Simulation summary

Calculations on an adlayer of atomic P on Rh(100) (1.16 nm² cell) with r2SCAN+rVV10//rev-vdW-DF2 yield an adsorbate formation energy averaged over the layer, 10.3 nm⁻², with chemical potentials set by PH$_3$(g) and H$_2$(g) of -2.15 eV and an adsorbate formation energy averaged over the layer, 13.8 nm⁻², with chemical potentials set by PH$_3$(g) and H$_2$(g) of -1.57 eV.